Compound, Space group, Case, Functional, Remark, Result
TaGeSe2, P-6m2, -, PET-MAD-S 1.6 (machine-learned potential), -, E_form -0.48 eV/atom
CaCuAgIn, F-43m, -, PBEsol, without LO-TO splitting, maximum zone-center phonon frequency (no LO-TO splitting) 216 1/cm
MgLi2SiSe4, I-42m, -, PBEsol, -, K0 38 GPa
LaYO3, P-3m1, at 2.5 GPa, GW (G0W0 from r2SCAN), -, theoretical minimum direct band gap 5.506 eV
TaVSn, Imma, -, PBEsol, without LO-TO splitting, maximum zone-center phonon frequency (no LO-TO splitting) 389 1/cm
MgAg2SnTe4, I-4, -, LDA, -, min. optical phonon freq. at Γ (imag. as negative) 24.97 1/cm
WVS3Se, P3m1, +1% biaxial strain in the (0001) plane, PBEsol, -, D(E) averaged from about 0.2 eV below to about 0.2 eV above EF 0.338 states/eV per atom; spin polarization near EF -53.45 %; maximum local spin moment 0.918 μB
MgZn4SeTe4, Imm2, -, PBEsol, -, min. optical phonon freq. at Γ (imag. as negative) 35.52 1/cm
NiAu3In8, Pm-3m, -, r²SCAN, doubtful, ΔE_mix vs. Fm-3m AuIn2 and Fm-3m NiIn2 -1.129 meV atom⁻¹
Ta3Ir5, Amm2, -, PBEsol, -, mean atomic volume 15.2 A^3/atom
Rh2AlSi2, P-3m1, -, MACE-MPA-0 (machine-learned potential), -, mean atomic volume 14.8 A^3/atom
IrNi2GaB, P4/mmm, -, HSE06, -, theoretical Eg 0.00 eV